First-principles data

Task: estimate the PBEsol result for orthorhombic BeCdSeTe [Pmm2, no. 25] (remark: without LO-TO splitting).
Answer: highest phonon wavenumber at q = 0 (without LO–TO splitting) 465 cm-1